reaction of [FeCl(H₂O)₅]⁺ with Cl⁻ in water to give dissolved [FeCl₂(H₂O)₄] and H₂O by r²SCAN-D4/SMD//B3LYP-D4 with no outer waters (remark: the same calculation in ωB97M-V/SMD missed its lab check; the method's mean absolute error on like measurements is 8.8 log units) => log10 of the stability constant at 25 °C 5.8